Computed values

polar orthorhombic (Pca21) ZrO2 with Ca on 3.12% of the cation sites and compensating vacancies on 1.56% of the O sites, (001) film at +2% biaxial strain, one quasi-random Zr31CaO63 cell, uniform polarization reversal with the polar and spacer layers swapping roles
functional: HSE06 on r2SCAN+rVV10 geometries
computed band gap (at the transition state): 5.08 eV